crystal	symmetry	case	theory	remark	result
Sc3Y2Ga2N7	R3m	+1.2% biaxial strain in the (0001) plane	EV93	-	calculated minimum direct band gap 1.357 eV
CoH₆K₂Mg	P3̄m1	-	LDA (VWN)	-	calculated bandgap energy 0.0 eV
Ga₂GeSiY₃	Cm	-	r2SCAN+SOC	-	volume per atom 22 Å³/atom
Fe3Rh5	P4/mmm	-	GGA-PBEsol	-	volume per atom 13 Å³/atom
CdMg₂S₄Zn	Cm	3 GPa	ωB97X	-	calculated bandgap energy 8.1 eV
CoCr₂NiZn₂	Amm2	-	r²SCAN	-	theoretical density 8.434 g/cm3; ⟨d_NN⟩ 2.370 Å; unit cell dimension a 3.730 Å; unit-cell edge length b 3.806 Å; lattice parameter c 9.773 Å; mean distance between the zinc site and the 12 closest atoms 2.598 Å
Ta3Mo5	P4/mmm	-	r²SCAN	-	D(E) averaged from about 0.2 eV below to about 0.2 eV above E_F 0.475 states/eV per atom
Co₃Ga₆Ni₂Rh	I4/mmm	-	GGA-PBEsol	-	D(E) averaged from about 0.4 eV below to about 0.4 eV above E_F 0.581 states/eV per atom; DOS spin polarization near E_F -4.78 %; largest atomic spin magnetic moment 0.508 μB
Bi₂GeSe₄	R3̄m	-	LDA	-	D(E) averaged from about 0.2 eV below to about 0.2 eV above E_F 0.431 states/eV per atom
Cu₃Ir₂Mo₃	R32	-	vdW-DF2	doubtful: it includes the strain energy of another functional's geometry	E_f 0.2 eV/atom
CrIr5	Cmmm	spins 120° spiral	WC	-	net spin moment 0.0 μB/atom
Ti4ZnRh	P4/nmm	at 8 GPa	vdW-DF-cx	-	calculated bandgap energy 0.0 eV
Co₃FeNi₃	Cm	-	GGA-PBEsol	-	calculated bandgap energy 0.0 eV
C₆Cl₂N₂S₄	P2₁/c	(001) in-plane biaxial strain of +2.4%	LDA	-	m_h* (harmonic average over directions) 3.523 m_e
C₁₈H₄F₄N₄S₄	P1̄	3 GPa	HSE06+D3	-	longest H–neighbour distance in the first coordination sphere 1.080 Å; dilatation ΔV/V -14.48 %
AlGaIn₂O₆	Cm	-	SevenNet-0 (machine-learned potential)	-	bulk modulus B_0 107 GPa